At the rev-vdW-DF2 with spin-orbit coupling level, a stack of α-In2Se3-type In2S3 (fourfold side up), α-In2Se3-type In2S3 (fourfold side up) and α-In2Se3-type In2S3 (fourfold side down) (bottom to top) in AcBbA BaCcB CaAbC stacking (site order: bottom to top, uppercase = anion) (remark: not checked against measurements; rough, as the gap is nearly or fully closed; a negative gap means that bands overlap) shows a calculated E_gap of -0.03 eV.
According to r²SCAN on HSE06 geometries, an Al dopant on a Ga site neighboring Zn on the Ga site in IGZO (InGaZnO₄) (space group P2/m, no. 10) (Ga and Zn ordered in rows, charge 0, spin 1/2, about Cs symmetry, nucleus: In with 6 O at 2.15 to 2.23 Å, 4.42 Å from the atom with the most spin, mean of 2 alike) has a spin density integrated over the atom's Voronoi cell of 0.000 electrons.